DFT results

formula; space group; case; method; result
GaVC₂; P3m1; -; PET-OMAD-S (machine-learned potential); atomic volume 12 A^3/atom
MnZnC₂O₆; R-3; -; GGA-PBEsol; wavenumber of the lowest-lying optical phonon at the Brillouin zone centre (negative if imaginary) 149.0 cm^-1
Ga₄TeSe₃; P3m1; uniaxial [0001] strain of -0.5%; GW (G₀W₀@PBE); theoretical energy band gap 1.1 eV
SrMn₂Ge₂O₈; P1; -; r²SCAN; total magnetic moment per atom 0.6 μB/atom